Computed values

1. α-MoB$_{2}$, (11$\bar{2}$0) in-plane biaxial strain of -3%: r²SCAN-L D(E) averaged from about 0.2 eV below to about 0.2 eV above E$_{F}$ 0.478 states/eV per atom, mean carrier speed at the Fermi energy 6.578 10⁵ m/s, strain energy 33.51 meV per atom, mean biaxial stress (tension positive) -20.50 GPa
2. AsSe$_{2}$ (R$\bar{3}$m), lattice fixed to that of SbSe$_{2}$: LDA D(E) averaged from about 0.2 eV below to about 0.2 eV above E$_{F}$ 0.737 states/eV per atom
3. V2Rh2In (I4/mmm), on the lattice of Ta2Rh2In: LDA D(E) averaged from about 0.2 eV below to about 0.2 eV above E$_{F}$ 0.999 states/eV per atom
4. beta-Nb$_{2}$C, uniaxial strain ε = -2% along [11$\bar{2}$0]: PBEsol D(E) averaged from about 0.2 eV below to about 0.2 eV above E$_{F}$ 0.440 states/eV per atom, strain energy 5.845 meV per atom, longitudinal stress in uniaxial tension (+) or compression (−) -6.477 GPa